With N12, we obtain for the (001) surface of CrIrCo2 [Cmcm] (8.0 Å film) (remark: doubtful) a net magnetic moment μ of 0.23 μB/atom.
Calculations on RbSO2H [C2/m] with DD-RSH-CAM yield a calculated largest energy gap near the Fermi level of 6.971 eV and a calculated occupied-unoccupied gap of 6.971 eV.
With r2SCAN+D3(BJ), we obtain for a sheet of Sn5S2Se8 [C2/m] (1 layer) an ionization energy of 6.37 eV.
Calculations on the (11-20) surface of FeCo2Ni2 [R3m] (3.7 Å film) with DFT (r2SCAN) yield a work function of 4.16 eV.
With DFT (PBEsol), we obtain for Si(Al) in ZrPt3Al2 [P63/mmc] (1 in 12) a DOS within ~0.4 eV of EF of 0.427 states/eV per atom.
With DFT (PBEsol), we obtain for a neutral Ti vacancy in TiNbMo6 [P4/mmm] (32-atom cell, from the pure elements) a formation energy of 4.20 eV.
Calculations on the (001) hafnium monoboride surface [Cmcm] (9.6 Å film) with hybrid DFT (HSE06) yield a DOS within ~0.2 eV of EF of 0.511 states/eV per atom.
With mBEEF, we obtain for a free-standing 2D crystal of HfSn4SSe9 (remark: doubtful) a CBM depth below vacuum of 5.67 eV.
With DFT (r2SCAN), we obtain for a neutral Co-on-Mo antisite (next to 2 Co, 10 Mo and 2 Ti) in TiMo6Co [C2/m] (24-atom cell) a DOS within ~0.4 eV of EF of 0.750 states/eV per atom, a near-EF spin polarization of 6.92 %, a total magnetization of the cell of 8.539 μ_B and a largest atomic spin magnetic moment of 1.937 μ_B.
With RPA@r2SCAN, we obtain for Li4Rh2AlGa [P-4m2] a formation energy referenced to the F-43m phases of Li2RhGa and Li2RhAl of -2.618 meV atom⁻¹.
With EAM (force field), we obtain for the (101) surface of ZrCo2Ni4 [I4/mmm] (7.3 Å film) a specific surface energy of 2.10 J m-2.
Calculations on neutral Va(Hf) (site 1 of 2) in Hf3Ta2C5 [C2/m] (30-atom cell, from the pure elements) with DFT-LDA (remark: doubtful: it includes the strain energy of another functional's geometry) yield a formation energy of 7.31 eV.